1. isolated Sr⁰–Lu⁰ atom pair, lowest electronic state found, relative to the separate atoms: scalar-relativistic CCSD(T) (remark: not checked against measurements) interaction energy (1.8 Å apart) 11.61 eV, interaction energy (2 Å apart) 6.288 eV
2. cyclo[CCCH₂CH₂CCH(O)CH₂CH₂](ads) + O(ads) → cyclo[CCCH₂CH₂CH(O)CCHCH₂](ads) + OH(ads) on Ir(211): r2SCAN+rVV10//rev-vdW-DF2 (remark: the same calculation in rev-vdW-DF2 missed its lab check) activation barrier from the separately adsorbed reactants 1.77 eV